Calculated properties

Crystal & System & Functional & Result \\
\hline
H$_2$CdO$_2$ & neutral oxygen vacancy in a sheet, calculated in a cell of 35 atoms & r2SCAN & distance between the outermost atomic planes 4.189 Å; mean outward NN displacement Δr around the defect -1.219 Å; largest displacement of a host atom 1.219 Å \\
ZnIn2S4 & neutral In-on-Zn antisite in a sheet, 28-atom cell & LDA & distance between the outermost atomic planes 9.497 Å; mean outward NN displacement Δr around the defect 0.152 Å; largest displacement of a host atom 0.225 Å \\
MoSSe & neutral sulfur vacancy in a sheet, calculated in a cell of 36 atoms & PBE & distance between the outermost atomic planes 3.295 Å; mean outward NN displacement Δr around the defect -0.002 Å; largest displacement of a host atom 0.076 Å \\
HfSeTe & niobium-for-hafnium substitution in a sheet, 14.3% Nb doping & PBEsol & distance between the outermost atomic planes 3.405 Å; mean distance between the dopant and its 6 nearest neighbours 2.708 Å; change in the in-plane area per atom -2.828 % \\